Calculations on a surface O atom (bonded to H and 2 Hf, and to Si of the adsorbate; 1.8 Å below the adsorbate-free surface's top heavy atom) beside intact adsorbed Si(OEt)4 on amorphous HfO2 surface with OH at an areal density of 6.7 nm⁻² (coverage = 0.84/nm2) with r2SCAN+rVV10 (remark: one small patch, and a learned potential made the glass; a bond of the surface opens) yield a bond length O-H of 0.97 Å, a shortest bond length O-Hf of 2.21 Å, a longest bond length O-Hf of 2.58 Å and a bond length O-Si (to the adsorbate) of 1.88 Å.
Calculations on (ethylcyclopentadienyl)(pyrrolyl)ruthenium adsorbed on native copper oxide modeled as Cu2O(100) with 5.6 bridging OH nm⁻² (cell footprint 1.43 nm²) with HSE06-D3(BJ)//r2SCAN+rVV10 (remark: not checked against measurements) yield a molecular adsorption energy (negative if bound) of -1.28 eV.
With r2SCAN with HSE06 band edges, we obtain for a substitutional Ni impurity at the Zn site in sphalerite zinc monoselenide (dopant-favourable growth limit, (Δμ_Ni, Δμ_Zn) = (-0.33, -1.31) eV with respect to the elements) (remark: not checked against measurements) a formation energy with Fermi level at valence band top (charge +1) of 0.18 eV, a formation energy with Fermi level at valence band top (charge 0) of 0.46 eV, a formation energy with Fermi level at valence band top (charge -1) of 2.29 eV, a formation energy with Fermi level at valence band top (charge -2) of 5.49 eV and a formation energy with Fermi level in mid gap of 0.46 eV.
With rev-vdW-DF2//r2SCAN+rVV10, we obtain for tetrakis(dimethylamido)hafnium adsorbed on a full inhibitor layer of acetylacetone (enol) (bound by Hacac → C5H7O2* + ½ H2; 3.3 per nm²) on clean Mo(110) surface (cell footprint 1.54 nm²) (remark: not checked against measurements) a molecular adsorption energy (negative if bound) of -0.63 eV.
Calculations on the gas-phase dissociative ionization e⁻ + TaCl3Br2 → TaCl3Br + Br⁺ + 2 e⁻ with PBE0-D3(BJ)//ωB97X-D3(BJ) (remark: not checked against measurements) yield a thermochemical threshold energy at 0 K of 14.70 eV.
Calculations on the gas-phase electron-impact dissociative ionization e + HfClBr3 → HfBr3⁺ + Cl + 2e with CCSD(T)//ωB97X-D3(BJ) (remark: not checked against measurements) yield a thermochemical threshold energy at 0 K of 12.79 eV.
With LAK on r2SCAN geometries, we obtain for an O atom (bonded to 1 In, 1 Ga and 1 Zn; 3.13 Å from the defect) at an O vacancy (charge 0; the missing O was bonded to 1 Ga and 2 Zn; nearest metals Ga at 1.5 Å, Zn at 1.6 Å, Zn at 1.7 Å, Zn at 3.2 Å and Ga at 3.3 Å) in amorphous multicomponent oxide with In, Ga and Zn cations in a mole ratio of 1:1:2 (remark: such values missed their lab check; a learned potential made the glass) a quadrupole coupling C_Q of ¹⁷O of 5.38 MHz.
With B2GP-PLYP-D3(BJ)//ωB97X-D3(BJ), we obtain for the gas-phase ion-pair formation e⁻ + SiH(NEt2) → Si(NEt2)⁺ + H⁻ + e⁻ (remark: not checked against measurements) a thermochemical threshold energy at 0 K of 8.67 eV.
With r2SCAN meta-GGA, we obtain for the 24 In atoms in amorphous InGaZnO4 cooled from the melt at 270 K/ps (melt-quench model no. 4, without defects) (remark: not checked against measurements; a learned potential made the glass) a mean initial-state In 1s binding-energy shift (of the 11 bonded to 5 O, relative to the mean of all) of 0.02 eV and a mean initial-state In 1s binding-energy shift (of the 12 bonded to 6 O, relative to the mean of all) of -0.01 eV.
Calculations on gaseous BCl (name: boron monochloride) with ωB97X-D3(BJ) yield a zero-point energy of 0.053 eV and a harmonic wavenumber of 858 cm-1.
With rev-vdW-DF2, we obtain for CH3NCH2O(ads) on Cu(111) a net Bader charge on the adsorbate of -0.92 e, a work function change on adsorption (one adsorbate per 0.9 nm²) of -0.49 eV and a highest harmonic wavenumber of the adsorbate of 2933 cm-1.
With scalar-relativistic LDA, we obtain for an isolated pair of neutral Cr and Pb atoms (lowest electronic state found, relative to the separate atoms) (remark: not checked against measurements; lacks spin-orbit coupling, which matters here) an interaction energy (1 Å apart) of 186.5 eV, an interaction energy (1.1 Å apart) of 123.5 eV, an interaction energy (1.2 Å apart) of 82.19 eV, an interaction energy (1.3 Å apart) of 54.29 eV, an interaction energy (1.4 Å apart) of 35.33 eV and an interaction energy (1.5 Å apart) of 22.68 eV.